DFT results

bare TiN(100), tricarbonyl(trimethylenemethane)ruthenium adsorbed on a full inhibitor layer of 1,2-ethanedithiol (bound by ethanedithiol → C2H5S2* + ½ H2; 3.4 per nm²), less one molecule per cell,, 1.78 nm² cell, gas at 10 Pa by transition-state theory on rev-vdW-DF2//r2SCAN+rVV10 (remark: not checked against measurements; the reference layer relaxed to a lower form; with estimated vibrations) → log10 of the fractional coverage of physisorbed or chemisorbed intact molecules in equilibrium with the gas at 250 °C, not counting reactions -8.1
W(110) (clean surface), MoO2Br2 adsorbed on a full inhibitor layer of bis(dimethylamino)dimethylsilane (bound by SiMe2(NMe2)2 → SiC4H12N* + C2H6N*; 1.3 per nm²), surface cell area 1.48 nm², p = 10 Pa by transition-state theory on optB88-vdW//r2SCAN+rVV10 (remark: not checked against measurements; with estimated vibrations) → log10 of the fractional coverage of physisorbed or chemisorbed intact molecules in equilibrium with the gas at 400 °C, not counting reactions -7.8
amorphous MoO3 with 4.1 × 10¹⁴ OH/cm² (model of Mo native oxide), bis(ethylcyclopentadienyl)ruthenium adsorbed on a full inhibitor layer of (dimethylamino)trimethylsilane (bound by SiMe3(NMe2) + H* → SiC3H9* + C2H7N; 2.7 per nm²), less one molecule per cell,, surface cell area 1.46 nm², p = 10 Pa by transition-state theory on optB88-vdW//r2SCAN+rVV10 (remark: not checked against measurements; one patch of a glass that a learned potential made; with estimated vibrations) → log10 of the fractional coverage of physisorbed or chemisorbed intact molecules in equilibrium with the gas at 250 °C, not counting reactions -0.7
Si0.5Ge0.5(100) surface in which each Si–Ge dimer has OH on Si and H on Ge, with the OH alternating between the two sides of the row, HfCl4 adsorbed, surface cell area 1.22 nm², p = 10 Pa by transition-state theory on HSE06-D3(BJ)//r2SCAN+rVV10 (remark: not checked against measurements; one random arrangement of the alloy) → log10 of the fractional coverage of physisorbed or chemisorbed intact molecules in equilibrium with the gas at 250 °C, not counting reactions -1.0